bixbyite indium(III) oxide (space group Ia3̄, #206), Mo_In–C_O pair, defect charge +1, C1 point symmetry | DFT (r2SCAN) | d(C–Mo) at the defect: 1.778 Å | net integrated spin magnetization: 0 Bohr magnetons